DFT results

When Zr-site Fe in baddeleyite (zirconium dioxide) (charge +2, spin 3, about C1 symmetry, nucleus: Zr with 7 O at 2.04 to 2.28 Å, 3.13 Å from the atom with the most spin) is calculated with DD-PBE0 on HSE06 geometries (remark: hardly checked against measurements for such a metal; the isotropic part lacks core polarization), the axial ⁹¹Zr hyperfine coupling b (A∥ = a + 2b) is -0.47 MHz.

We ran r2SCAN on HSE06 geometries on a N interstitial in HZO (Pc, No. 7) (polar orthorhombic phase, Hf and Zr in alternate (001) planes, charge 0, spin 1/2, about C1 symmetry, nucleus: Zr with 7 O at 2.02 to 2.25 Å and 1 N at 2.89 Å, 2.89 Å from the atom with the most spin) (remark: the isotropic part lacks core polarization; in a test radical the isotropic part was over 25% off the all-electron value) and found that its axial ⁹¹Zr hyperfine coupling b (A∥ = a + 2b) is -1.64 MHz.